- gaseous SnMe(NH2)2⁺, singlet, cation of: diamido(methyl)tin: ωB97X-D3(BJ) R_Sn–C 2.092 Å, Sn–N distance (center to ligand) 1.931 Å, C-Sn-N bond angle 124 deg, ∠N–Sn–N 112 deg
- gaseous SnMeBr3⁺, doublet, cation of: tribromo(methyl)tin: ωB97X-D3(BJ) R_Sn–C 2.098 Å, smallest tin–bromine internuclear separation (central atom to ligand) 2.381 Å, longest Sn–Br distance from the central atom to a ligand 2.521 Å, minimum Br-Sn-Br angle 70 deg, widest angle at tin between two Sn–Br bonds 110 deg, minimum bond angle θ(Br–Sn–C) 115 deg
- gaseous SnMe(NH2)2, name: diamido(methyl)tin: ωB97X-D3(BJ) R_Sn–C 2.156 Å, Sn–N distance (center to ligand) 2.043 Å, minimum bond angle θ(C–Sn–N) 104 deg, largest carbon–tin–nitrogen bond angle 107 deg, ∠N–Sn–N 101 deg
- gaseous SnMe3(dmae)⁺, doublet, cation of: (2-dimethylaminoethoxo)trimethyltin: ωB97X-D3(BJ) Sn–C distance (center to ligand) 2.118 Å, R_Sn–O 2.042 Å, R_Sn–N 4.844 Å, minimum C-Sn-C angle 114 deg, widest angle at tin between two Sn–C bonds 116 deg, minimum bond angle θ(C–Sn–N) 99 deg
- gaseous SnMe2(OH)⁻, singlet, anion of: hydroxodimethyltin: ωB97X-D3(BJ) Sn–C distance (center to ligand) 2.232 Å, R_Sn–O 2.081 Å, ∠C–Sn–C 92 deg, C-Sn-O bond angle 95 deg
- gaseous SnHMe⁺, doublet, rearranged, cation of: hydrido(methyl)tin: ωB97X-D3(BJ) R_Sn–C 2.752 Å
- gaseous SnMe3(OEt): PBE0-D3(BJ) Sn-C internuclear separation (center-ligand) 2.142 Å, Sn-O internuclear separation (center-ligand) 1.985 Å, IAO net atomic charge on the central tin atom 1.38 e, net Bader charge on the Sn center 1.81 e
- gaseous SnMe2(OH)2⁺, doublet, cation of: dihydroxodimethyltin: ωB97X-D3(BJ) Sn–C distance (center to ligand) 2.085 Å, Sn–O distance (center to ligand) 2.046 Å, ∠C–Sn–C 137 deg, minimum bond angle θ(C–Sn–O) 104 deg, largest carbon–tin–oxygen bond angle 111 deg, ∠O–Sn–O 65 deg
- gaseous SnMe3(OMe)⁺, doublet, cation of: methoxotrimethyltin: ωB97X-D3(BJ) Sn–C distance (center to ligand) 2.104 Å, R_Sn–O 2.233 Å, ∠C–Sn–C 119 deg, minimum bond angle θ(C–Sn–O) 95 deg, largest carbon–tin–oxygen bond angle 100 deg
- gaseous SnMeI3, name: triiodo(methyl)tin: ωB97X-D3(BJ) R_Sn–C 2.114 Å, Sn–I distance (center to ligand) 2.627 Å, C-Sn-I bond angle 111 deg, ∠I–Sn–I 108 deg